Simulation summary

compound, space group, functional, density [g/cm³], energy above competing phases [meV/atom], cohesive energy [eV/atom], states at Fermi level [per eV per atom]
V2AlB6, P6/mmm, r2SCAN meta-GGA, 4.46, 30, 6.07, 0.27